DD-PBE0 on HSE06 geometries gives O on N's site next to interstitial O in beta-Si3N4 (P63/m) (charge 0, spin 1/2, on the N site with 3 Si at a mean 1.73 Å, about Cs symmetry, nucleus: N with 3 Si at 1.77 Å, 2.22 Å from the atom with the most spin) a ¹⁴N Fermi contact hyperfine constant of 20.5 MHz, a nitrogen-14 anisotropic hyperfine parameter (A∥ − a)/2 of 15.7 MHz, a ¹⁴N NQCC of -0.59 MHz and a spin-up minus spin-down electron count in the atom's Voronoi cell of 0.282 electrons. PBEsol on HSE06 geometries predicts that V_As-N_As in zinc blende GaAs (charge 0, spin 1/2, about C1 symmetry, nucleus: N with 4 Ga at 2.04 to 2.07 Å, part of the defect, 2.07 Å from the atom with the most spin) (remark: this charge is never the stable one) has a ¹⁴N Fermi contact hyperfine constant of 36.1 MHz, a nitrogen-14 anisotropic hyperfine parameter (A∥ − a)/2 of 2.72 MHz, a ¹⁴N NQCC of -0.46 MHz and a spin-up minus spin-down electron count in the atom's Voronoi cell of 0.072 electrons. DFT-HSE06 predicts that V_Ga-Al_Ga in wurtzite GaN (charge -2, spin 1/2, about C1 symmetry, nucleus: N with 3 Ga at 1.92 to 1.93 Å, with the most spin) has a ¹⁴N Fermi contact hyperfine constant of 38.1 MHz, a nitrogen-14 anisotropic hyperfine parameter (A∥ − a)/2 of 38.8 MHz, a ¹⁴N NQCC of 4.13 MHz, a nuclear quadrupole coupling asymmetry η of 0.03, a spin-up minus spin-down electron count in the atom's Voronoi cell of 0.852 electrons and an atomic s spin population ρ_s (PAW sphere) of 0.024 electrons. PBEsol on HSE06 geometries gives the point defect H_i in w-AlN (charge 0, spin 1/2, about C3v symmetry, nucleus: N with 4 Al at 1.88 to 1.90 Å, 2.33 Å from the atom with the most spin, mean of 3 alike) (remark: this charge is never the stable one) a ¹⁴N Fermi contact hyperfine constant of 5.16 MHz, a nitrogen-14 anisotropic hyperfine parameter (A∥ − a)/2 of 2.84 MHz, a ¹⁴N NQCC of -0.04 MHz and a spin-up minus spin-down electron count in the atom's Voronoi cell of 0.054 electrons. r2SCAN on HSE06 geometries gives the point defect Cu_Si in sinoite (Si2N2O) (charge 0, spin 3/2, about C1 symmetry, nucleus: N with 2 Si at 1.75 to 1.77 Å and 1 Cu at 1.89 Å, 1.89 Å from the atom with the most spin) (remark: in a test radical the isotropic part was over 25% off the all-electron value) a ¹⁴N Fermi contact hyperfine constant of 25.2 MHz and a nitrogen-14 anisotropic hyperfine parameter (A∥ − a)/2 of 7.00 MHz. r2SCAN on HSE06 geometries predicts that Li on Zn's site next to N on O's site in InGaZnO4 (P2/m) (Ga and Zn ordered in rows, charge +1, spin 1/2, on the O site with 2 Ga and 2 Zn at a mean 2.03 Å, about C1 symmetry, nucleus: N with 1 O at 1.35 Å and 2 Ga at 1.90 to 2.10 Å, part of the defect and with the most spin) (remark: this charge is never the stable one; in a test radical the isotropic part was over 25% off the all-electron value) has a ¹⁴N Fermi contact hyperfine constant of 35.5 MHz and a nitrogen-14 anisotropic hyperfine parameter (A∥ − a)/2 of 27.3 MHz. DFT-HSE06 gives the point defect N_O in hexagonal La2O3 (P-3m1) (charge 0, spin 1/2, on the O site with 6 La at a mean 2.73 Å, about D3d symmetry, nucleus: N with 6 La at 2.76 to 2.77 Å and 6 O at 3.14 to 3.15 Å, part of the defect and with the most spin) a ¹⁴N Fermi contact hyperfine constant of 12.4 MHz, a nitrogen-14 anisotropic hyperfine parameter (A∥ − a)/2 of 35.6 MHz, a ¹⁴N NQCC of 6.27 MHz, a nuclear quadrupole coupling asymmetry η of 0.00, a spin-up minus spin-down electron count in the atom's Voronoi cell of 0.899 electrons and an atomic s spin population ρ_s (PAW sphere) of 0.016 electrons.